We ran optB88-vdW//rev-vdW-DF2 on N2H4 adsorbed on Ru(0001) precovered with 2,4-dimethylpentadienyl at 1.3 per nm² (1.59 nm² cell, dmpd: 2,4-dimethylpentadienyl) (remark: the same calculation in rev-vdW-DF2 missed its lab check on clean surfaces; the clean surface's cell may differ in width) and found that its change in adsorption energy from the clean surface (positive if weaker) is 0.31 eV.